First-principles data

According to harmonic transition-state theory on RPBE//rev-vdW-DF2, the reaction Ir(EtCp)(cod)* → Ir(cyclo[C(CHCH3)CHCHCHCH])(cod)* + H* on Ir(211) precovered with 7.7 NH per nm² (1.82 nm² cell, cod: 1,5-cyclooctadiene) (remark: may be too fast, as any rise to the separated fragments isn't counted) has a log₁₀ of the reaction probability per gas-surface collision at 300 °C, without blocking by the layer of -23.2.

According to detailed balance with unit sticking on rev-vdW-DF2, CH3 adsorbed on Al-terminated NiAl(100) (remark: this method missed its lab check on binding energies) has a log10 of the desorption rate constant in s⁻¹ at 200 °C of -12.1, a log10 of the desorption rate constant in s⁻¹ at 300 °C of -7.3 and a log10 of the desorption rate constant in s⁻¹ at 400 °C of -4.0.

According to HSE06//r²SCAN+rVV10, one V adatom on Cl/Si(100)-(2×1) with Cl–Si–Si–Cl dimers (remark: the same calculation in r2SCAN+rVV10 missed its lab check on barriers; the adatom is metastable, as it's lower once it enters or rearranges the surface; it may sink or react before it hops; may depend on the cell and k-mesh) has a lowest-barrier direction's hop activation energy of 1.063 eV.

According to binary-encounter-Bethe (BEB) theory on G0W0 levels//ωB97X-D3(BJ), gaseous AlH3(AsH3) (name: (arsine)trihydridoaluminium) (remark: not checked against measurements) has a peak position of the electron-impact ionization cross section of 56 eV.

According to ωB97X-D3(BJ), the metathesis reaction GaF3 + SiH(CH3)3 → GaHF2 + SiF(CH3)3 in the gas phase has a r(Ga–F) of the reacting bond in the first reactant of 1.73 angstrom, a MBO(Ga–F) for the reacting bond in the first reactant of 1.06, a Hirshfeld atomic charge on gallium in reactant 1 of 0.83 e, a r(Si-H) for the reacting bond of reactant 2 of 1.49 angstrom, a Si-H Mayer BO (reacting bond, reactant 2) of 0.94 and a Hirshfeld partial charge on the Si atom of the second reactant of 0.36 e.

At the LAK on r²SCAN geometries level, InAlP2 (P-4m2) with S on 3.12% of the P sites (6.8×10²⁰ cm⁻³) (ordered alloy, periodic array of neutral dopants, at the undoped r2SCAN lattice, no spin-orbit coupling) (remark: the same calculation in HSE06 missed its lab check) shows a calculated shift in band-gap energy when the undoped host is given as many electrons, balanced by a uniform positive background charge of 0.001 eV.

At the HSE06 on r²SCAN geometries level, an O atom (bonded to 1 In and 2 Ga; 3.18 Å from the defect) at an O vacancy (charge 0; the missing O was bonded to 2 In and 1 Ga; nearest metals In at 1.4 Å, In at 2.3 Å, Ga at 2.4 Å, In at 3.1 Å and Zn at 3.2 Å) in amorphous InGaZnO4 cooled from the melt at 3 K/ps (remark: such values missed their lab check; a learned potential made the glass) shows a C_Q(¹⁷O) of 5.00 MHz.

According to r²SCAN + T-matrix and Boltzmann transport, Mn on Ga's site in β-Ga2O3 (C2/m) (octahedral Ga site, charge +1, 3 unpaired electrons, no free-carrier scattering, 1e20 defects/cm³, averaged over directions) (remark: this method missed its lab check on dopants that give free carriers; the defect's scattering is probably a little low; leaves out scattering by the defect's spin or reorientation) has a phonon thermal conductivity at 300 K with mean free paths limited to 20 nm by boundary scattering of 5.85 W/m·K, a phonon thermal conductivity at 300 K with mean free paths limited to 100 nm by boundary scattering of 9.62 W/m·K and a phonon thermal conductivity at 300 K with mean free paths limited to 1000 nm by boundary scattering of 14.7 W/m·K.